Formula; System; Functional; Remark; Result
non-crystalline In–Ga–Zn oxide with [In]:[Ga]:[Zn] = 2:3:1; "O atom (of a hydroxyl; neighbours Ga at 2.01 Å (which has 5 O), In at 2.18 Å (6 O), In at 2.38 Å (6 O); H at 0.972 Å; 0.97 Å from the defect) at interstitial H (charge +1; as a hydroxyl; nearest metals Ga at 2.5 Å, In at 2.6 Å, In at 2.8 Å, In at 2.8 Å and In at 3.1 Å), 1 eV smearing, energy calibration from the experimental ZnO peak position"; r²SCAN with half a core hole; "such values missed their lab check; a learned potential made the glass"; "onset of the O K-edge absorption (where the cross-section reaches 0.25 Mb) 534.14 eV; centroid of the O K-edge absorption (over 528 to 548 eV) 540.22 eV; peak energy of the O K-edge absorption (1st of 2 peaks) 537.0 eV; peak energy of the O K-edge absorption (2nd of 2 peaks) 541.6 eV"
a-GaZnO (Ga:Zn = 1:5); "O atom (neighbours Ga at 1.85 Å (which has 4 O), Zn at 1.97 Å (4 O), Zn at 2.01 Å (4 O), Zn at 2.03 Å (3 O); 3.35 Å from the defect) at an O vacancy (charge 0; the missing O was bonded to 4 Zn; nearest metals Zn at 1.5 Å, Zn at 1.7 Å, Zn at 2.4 Å, Zn at 2.9 Å and Zn at 3.0 Å), 1 eV smearing, energy calibration from the experimental ZnO peak position"; r²SCAN with half a core hole; "such values missed their lab check; a learned potential made the glass; includes a lasting rearrangement of the glass"; "onset of the O K-edge absorption (where the cross-section reaches 0.25 Mb) 532.63 eV; centroid of the O K-edge absorption (over 528 to 548 eV) 538.97 eV; peak energy of the O K-edge absorption (the only peak) 538.3 eV"
a-InGaO (In:Ga = 1:2); mean spectrum of 8 random O atoms, non-defective cell, melt-quench realization 1, spectrum broadened by 1 eV, photon energies calibrated using the experimental ZnO peak; r²SCAN with a full core hole; "such values missed their lab check; a learned potential made the glass"; "onset of the O K-edge absorption (where the cross-section reaches 0.25 Mb) 532.37 eV; centroid of the O K-edge absorption (over 528 to 548 eV) 538.57 eV; peak energy of the O K-edge absorption (the only peak) 534.0 eV"
a-GaZnO (Ga:Zn = 1:1); "O atom (neighbours Ga at 1.86 Å (which has 4 O), Ga at 1.93 Å (4 O), Ga at 1.97 Å (4 O); 1.86 Å from the defect) at an O vacancy (charge +2; the missing O was bonded to 2 Ga and 1 Zn; nearest metals Ga at 2.0 Å, Ga at 2.4 Å, Zn at 2.7 Å, Ga at 3.5 Å and Ga at 3.7 Å), 1 eV smearing, energy calibration from the experimental ZnO peak position"; r²SCAN with a full core hole; "such values missed their lab check; a learned potential made the glass"; "onset of the O K-edge absorption (where the cross-section reaches 0.25 Mb) 532.38 eV; centroid of the O K-edge absorption (over 528 to 548 eV) 538.68 eV; peak energy of the O K-edge absorption (1st of 3 peaks) 533.4 eV; peak energy of the O K-edge absorption (2nd of 3 peaks) 538.5 eV; peak energy of the O K-edge absorption (3rd of 3 peaks) 544.5 eV"
a-InZnO (In:Zn = 2:1); "O atom (neighbours In at 2.10 Å (which has 5 O), In at 2.12 Å (4 O), Zn at 2.18 Å (4 O), In at 2.27 Å (5 O); 2.89 Å from the defect) at an O vacancy (charge 0; the missing O was bonded to 3 In and 1 Zn; nearest metals In at 1.2 Å, In at 2.2 Å, In at 2.4 Å, Zn at 2.6 Å and In at 3.6 Å), 1 eV smearing, energy calibration from the experimental ZnO peak position"; r²SCAN with half a core hole; "such values missed their lab check; a learned potential made the glass; it may ionize in a larger cell"; "onset of the O K-edge absorption (where the cross-section reaches 0.25 Mb) 531.21 eV; centroid of the O K-edge absorption (over 528 to 548 eV) 537.96 eV; peak energy of the O K-edge absorption (1st of 4 peaks) 533.2 eV; peak energy of the O K-edge absorption (2nd of 4 peaks) 535.7 eV; peak energy of the O K-edge absorption (3rd of 4 peaks) 538.2 eV; peak energy of the O K-edge absorption (4th of 4 peaks) 545.8 eV"
non-crystalline In–Ga–Zn oxide with [In]:[Ga]:[Zn] = 4:1:1; "O atom (neighbours Zn at 1.91 Å (which has 4 O), In at 2.07 Å (5 O), In at 2.15 Å (4 O); 3.46 Å from the defect) at an O vacancy (charge 0; the missing O was bonded to 3 In and 1 Zn; nearest metals In at 1.9 Å, In at 2.2 Å, Zn at 2.5 Å, In at 2.6 Å and Ga at 3.2 Å), 1 eV smearing, energy calibration from the experimental ZnO peak position"; LAK with a full core hole on r²SCAN geometries; "such values missed their lab check; a learned potential made the glass"; "onset of the O K-edge absorption (where the cross-section reaches 0.25 Mb) 530.96 eV; centroid of the O K-edge absorption (over 528 to 548 eV) 538.18 eV; peak energy of the O K-edge absorption (1st of 3 peaks) 534.2 eV; peak energy of the O K-edge absorption (2nd of 3 peaks) 536.5 eV; peak energy of the O K-edge absorption (3rd of 3 peaks) 539.8 eV"
a-InGaO (In:Ga = 1:1); O atom (neighbours Ga at 2.00 Å (which has 6 O), Ga at 2.01 Å (5 O), In at 2.09 Å (4 O), In at 2.36 Å (6 O)), non-defective cell, melt-quench realization 6, spectrum broadened by 1 eV, photon energies calibrated using the experimental ZnO peak; LAK with a full core hole on r²SCAN geometries; "such values missed their lab check; a learned potential made the glass"; "onset of the O K-edge absorption (where the cross-section reaches 0.25 Mb) 531.77 eV; centroid of the O K-edge absorption (over 528 to 548 eV) 538.34 eV; peak energy of the O K-edge absorption (1st of 3 peaks) 534.4 eV; peak energy of the O K-edge absorption (2nd of 3 peaks) 537.1 eV; peak energy of the O K-edge absorption (3rd of 3 peaks) 541.9 eV"
a-InZnO (In:Zn = 1:1); O atom (neighbours Zn at 1.92 Å (which has 4 O), In at 2.08 Å (5 O), In at 2.10 Å (6 O), Zn at 2.41 Å (5 O)), quenched configuration 6, free of defects, after an energy-lowering rearrangement, broadening width 1 eV, measured ZnO peak used as the energy calibration standard; r²SCAN with half a core hole; "such values missed their lab check; a learned potential made the glass"; "onset of the O K-edge absorption (where the cross-section reaches 0.25 Mb) 531.47 eV; centroid of the O K-edge absorption (over 528 to 548 eV) 538.62 eV; peak energy of the O K-edge absorption (1st of 3 peaks) 534.6 eV; peak energy of the O K-edge absorption (2nd of 3 peaks) 540.9 eV; peak energy of the O K-edge absorption (3rd of 3 peaks) 546.2 eV"